{"formula": "amorphous In-Ga-Zn oxide (In:Ga:Zn = 3:1:1)", "case": "Ga atom (bonded to 4 O; 3.31 Å from the defect) at an O vacancy holding two H (charge 0; as two H on metals; the missing O was bonded to 4 In; nearest metals In at 2.1 Å, In at 2.2 Å, In at 2.4 Å, In at 2.6 Å and In at 3.8 Å)", "xc": "r2SCAN", "remark": "not checked against measurements; a learned potential made the glass; the structure isn't a minimum in HSE06; with the core hole its sign may differ", "initial-state Ga 1s binding-energy shift (relative to its element's mean in the defect-free film) [eV]": -0.01, "initial-state Ga 1s binding-energy shift (relative to the same atom without the defect) [eV]": 0.03}
{"formula": "TaAl3", "sg": "I4/mmm", "case": "D022 structure, under a constant hydrostatic pressure of 4 GPa, in shear on (001) along [010], other stresses relaxed, stress and strain counted from the hydrostatic state", "xc": "r2SCAN", "volume change (at 21% shear strain) [%]": 3.4}
{"formula": "InAl3P4", "sg": "P-43m, no. 215", "case": "Pd_Al, an ordered alloy", "xc": "DD-RSH-CAM", "highest stable charge [e]": 1, "lowest stable charge [e]": -2}
{"formula": "Si3H8 adsorbed on Si-terminated NbSi2(10-12) precovered with 13.7 Si per nm²", "case": "1.53 nm² cell", "xc": "rev-vdW-DF2", "remark": "the layer has a lower arrangement that the search missed", "net Bader charge on the adsorbate [e]": -0.05, "work function change on adsorption [eV]": -0.07, "highest harmonic wavenumber of the adsorbate [cm-1]": 2155}